Simulation summary

additional Ar atom in a-TaN, in one cell, at the most stable site, with nearby atoms N 2.54, N 2.68, Ta 2.75, Ta 2.76, N 2.81, Ta 2.83, N 2.84, N 2.85, Ta 2.86, N 2.91, Ta 3.25, Ta 3.26, Ta 3.37, Ta 3.45, Ta 3.48 Å away
functional: r2SCAN meta-GGA
remark: a learned potential made the glass
lowest of the three normal-mode frequencies of argon in a rigid host: 159 cm⁻¹
middle of the three Ar normal-mode frequencies in a rigid host: 211 cm⁻¹
highest of the three normal-mode frequencies of argon in a rigid host: 294 cm⁻¹